Calculated properties

At the r2SCAN+rVV10 level, the (110) surface of Rh2InAl (Fm-3m) shows a specific surface energy of 1.70 J m-2.